Calculated properties

[r²SCAN] CaNiSn (P4/nmm): cohesive energy = 3.61 eV per atom, DOS at EF = 0.553 per eV per atom
[r²SCAN+rVV10] AcSbTe (Pnma, #62): cohesive energy = 4.52 eV per atom